1. O-site vacancy in 1:5 Ga:Zn amorphous oxide (cation atomic ratio), simulation cell of 150 atoms, sample ID 1: r²SCAN + transition-state theory (remark: a learned potential made the glass; not checked against measurements) Ea(D) of the defect (q = +2, 100–400 °C) 1.45 eV, log10 of the diffusion pre-exponential factor D0 in cm²/s, charge state +2, 100 to 400 °C -1.6
2. V_O in amorphous In-Ga-Zn-O (In:Ga:Zn = 10:1:1 at. ratio), simulation cell of 177 atoms, sample ID 2: r²SCAN + transition-state theory (remark: a learned potential made the glass; not checked against measurements) Ea(D) of the defect (q = +2, 100–400 °C) 1.20 eV, log10 of the diffusion pre-exponential factor D0 in cm²/s, charge state +2, 100 to 400 °C -2.2
3. interstitial hydrogen in amorphous In2O3, simulation cell of 180 atoms, sample ID 1: HISS + transition-state theory with r²SCAN prefactors (remark: a learned potential made the glass; the activation energy is too high, to judge by measurements) Ea(D) of the defect (q = +1, 100–400 °C) 1.08 eV, log10 of the diffusion pre-exponential factor D0 in cm²/s, charge state +1, 100 to 400 °C -2.3
4. an O vacancy in amorphous In-Ga oxide (In:Ga = 1:2), 180-atom sample no. 2: HSE06 (relaxed in HSE06) + transition-state theory with r²SCAN prefactors (remark: a learned potential made the glass; not checked against measurements; corrected for the glass's own relaxation) Ea(D) of the defect (q = +2, 100–400 °C) 1.59 eV, log10 of the diffusion pre-exponential factor D0 in cm²/s, charge state +2, 100 to 400 °C -1.1
5. an O vacancy in amorphous InGaZnO4 (cooled at 3 K/ps), 168-atom sample no. 1: HSE06 + transition-state theory with r²SCAN prefactors (remark: a learned potential made the glass; not checked against measurements; the highest saddle's energy is only estimated) Ea(D) of the defect (q = +2, 100–400 °C) 1.59 eV, log10 of the diffusion pre-exponential factor D0 in cm²/s, charge state +2, 100 to 400 °C -0.3
6. hydrogen interstitial (H_i) in amorphous In-Ga oxide with In:Ga = 2:1, simulation cell of 180 atoms, sample ID 3: HISS + transition-state theory with r²SCAN prefactors (remark: a learned potential made the glass; the activation energy is too high, to judge by measurements) Ea(D) of the defect (q = +1, 100–400 °C) 1.55 eV, log10 of the diffusion pre-exponential factor D0 in cm²/s, charge state +1, 100 to 400 °C -0.8
7. O-site vacancy in 1:1 Ga:Zn amorphous oxide (cation atomic ratio), simulation cell of 162 atoms, sample ID 2: DD-PBE0 + transition-state theory with r²SCAN prefactors (remark: a learned potential made the glass; not checked against measurements; corrected for the glass's own relaxation) Ea(D) of the defect (q = +2, 100–400 °C) 1.84 eV, log10 of the diffusion pre-exponential factor D0 in cm²/s, charge state +2, 100 to 400 °C -2.0
8. interstitial H in amorphous In-Ga-Zn-O with an In:Ga:Zn atomic ratio of 2:3:1, simulation cell of 174 atoms, sample ID 7: HSE06 (relaxed in HSE06) + transition-state theory with r²SCAN prefactors (remark: a learned potential made the glass; the activation energy is too high, to judge by measurements) Ea(D) of the defect (q = +1, 100–400 °C) 1.35 eV, log10 of the diffusion pre-exponential factor D0 in cm²/s, charge state +1, 100 to 400 °C -1.7
9. O-site vacancy in 1:3 In:Zn amorphous oxide (cation atomic ratio), simulation cell of 153 atoms, sample ID 5: HSE06 (relaxed in HSE06) + transition-state theory with r²SCAN prefactors (remark: a learned potential made the glass; not checked against measurements) Ea(D) of the defect (q = +2, 100–400 °C) 1.17 eV, log10 of the diffusion pre-exponential factor D0 in cm²/s, charge state +2, 100 to 400 °C -0.5
10. interstitial H in amorphous In-Zn oxide (In:Zn = 1:2), 156-atom sample no. 2: HISS + transition-state theory with r²SCAN prefactors (remark: a learned potential made the glass; the activation energy is too high, to judge by measurements; corrected for the glass's own relaxation) Ea(D) of the defect (q = +1, 100–400 °C) 1.42 eV, log10 of the diffusion pre-exponential factor D0 in cm²/s, charge state +1, 100 to 400 °C -0.8
11. O-site vacancy in 2:1 Ga:Zn amorphous oxide (cation atomic ratio), simulation cell of 168 atoms, sample ID 6: r²SCAN + transition-state theory (remark: a learned potential made the glass; not checked against measurements) Ea(D) of the defect (q = +2, 100–400 °C) 1.02 eV, log10 of the diffusion pre-exponential factor D0 in cm²/s, charge state +2, 100 to 400 °C -2.0
12. interstitial hydrogen in amorphous Ga2O3, simulation cell of 180 atoms, sample ID 6: HSE06 + transition-state theory with r²SCAN prefactors (remark: a learned potential made the glass; the activation energy is too high, to judge by measurements) Ea(D) of the defect (q = +1, 100–400 °C) 1.58 eV, log10 of the diffusion pre-exponential factor D0 in cm²/s, charge state +1, 100 to 400 °C -1.9
13. hydrogen interstitial (H_i) in amorphous In-Ga oxide with In:Ga = 1:5, simulation cell of 180 atoms, sample ID 2: HSE06 + transition-state theory with r²SCAN prefactors (remark: a learned potential made the glass; the activation energy is too high, to judge by measurements) Ea(D) of the defect (q = +1, 100–400 °C) 1.24 eV, log10 of the diffusion pre-exponential factor D0 in cm²/s, charge state +1, 100 to 400 °C -2.5
14. an O vacancy in amorphous In-Zn oxide (In:Zn = 1:5), 150-atom sample no. 2: HISS + transition-state theory with r²SCAN prefactors (remark: a learned potential made the glass; not checked against measurements; a lower path may be missing) Ea(D) of the defect (q = +2, 100–400 °C) 1.91 eV, log10 of the diffusion pre-exponential factor D0 in cm²/s, charge state +2, 100 to 400 °C -0.5
15. V_O in amorphous In-Ga-Zn-O (In:Ga:Zn = 2:1:1 at. ratio), sample-averaged value: DD-PBE0 + transition-state theory with r²SCAN prefactors (remark: a learned potential made the glass; not checked against measurements) Ea(D) of the defect (q = +2, 100–400 °C) 1.29 eV
16. V_O in amorphous In-Ga-Zn-O (In:Ga:Zn = 4:1:1 at. ratio), simulation cell of 174 atoms, sample ID 7: HSE06 (relaxed in HSE06) + transition-state theory with r²SCAN prefactors (remark: a learned potential made the glass; not checked against measurements; the highest saddle's energy is only estimated) Ea(D) of the defect (q = +2, 100–400 °C) 1.39 eV, log10 of the diffusion pre-exponential factor D0 in cm²/s, charge state +2, 100 to 400 °C -2.2
17. interstitial H in amorphous In-Ga-Zn-O with an In:Ga:Zn atomic ratio of 1:3:2, sample-averaged value: HSE06 (relaxed in HSE06) + transition-state theory with r²SCAN prefactors (remark: a learned potential made the glass; the activation energy is too high, to judge by measurements) Ea(D) of the defect (q = +1, 100–400 °C) 1.31 eV
18. an O vacancy in amorphous In-Ga-Zn oxide (In:Ga:Zn = 3:1:1), mean over samples: HSE06 + transition-state theory with r²SCAN prefactors (remark: a learned potential made the glass; not checked against measurements) Ea(D) of the defect (q = +2, 100–400 °C) 1.34 eV
19. interstitial H in amorphous In-Zn oxide (In:Zn = 5:1), 174-atom sample no. 1: r²SCAN + transition-state theory (remark: a learned potential made the glass; the activation energy is too high, to judge by measurements) Ea(D) of the defect (q = +1, 100–400 °C) 1.11 eV, log10 of the diffusion pre-exponential factor D0 in cm²/s, charge state +1, 100 to 400 °C -2.4
20. interstitial H in amorphous In-Ga-Zn oxide (In:Ga:Zn = 1:1:2), 162-atom sample no. 7: DD-PBE0 + transition-state theory with r²SCAN prefactors (remark: a learned potential made the glass; the activation energy is too high, to judge by measurements; corrected for the glass's own relaxation) Ea(D) of the defect (q = +1, 100–400 °C) 1.27 eV, log10 of the diffusion pre-exponential factor D0 in cm²/s, charge state +1, 100 to 400 °C -1.0
21. V_O in amorphous In-Ga-Zn-O (In:Ga:Zn = 5:1:3 at. ratio), simulation cell of 168 atoms, sample ID 5: HISS + transition-state theory with r²SCAN prefactors (remark: a learned potential made the glass; not checked against measurements) Ea(D) of the defect (q = +2, 100–400 °C) 1.30 eV, log10 of the diffusion pre-exponential factor D0 in cm²/s, charge state +2, 100 to 400 °C -2.5
22. hydrogen interstitial (H_i) in amorphous Ga-Zn oxide with Ga:Zn = 1:2, sample-averaged value: HISS + transition-state theory with r²SCAN prefactors (remark: a learned potential made the glass; the activation energy is too high, to judge by measurements) Ea(D) of the defect (q = +1, 100–400 °C) 1.47 eV
23. interstitial H in amorphous In-Ga-Zn-O with an In:Ga:Zn atomic ratio of 5:1:6, sample-averaged value: HSE06 (relaxed in HSE06) + transition-state theory with r²SCAN prefactors (remark: a learned potential made the glass; the activation energy is too high, to judge by measurements) Ea(D) of the defect (q = +1, 100–400 °C) 1.07 eV
24. hydrogen interstitial (H_i) in amorphous In-Zn oxide with In:Zn = 1:1, simulation cell of 162 atoms, sample ID 4: DD-PBE0 + transition-state theory with r²SCAN prefactors (remark: a learned potential made the glass; the activation energy is too high, to judge by measurements; corrected for the glass's own relaxation) Ea(D) of the defect (q = +1, 100–400 °C) 1.41 eV, log10 of the diffusion pre-exponential factor D0 in cm²/s, charge state +1, 100 to 400 °C -1.8